Calculated properties

At the r2SCAN ΔSCF on r2SCAN+rVV10 geometries level, an I atom (bonded to Ti of the surface) of reacted SiH2I2 (split into H2ISi (on O and Ti) and I (on Ti)) on bare (101) surface of anatase TiO$_2$ (adsorbate coverage of 0.86 per nm²) (remark: its lab check passed, but had no case like this; other products may be lower) shows a core-level I 3d5/2 binding energy (from the vacuum level of the adsorbate-free surface, calibrated to one measured line) of 623.88 eV.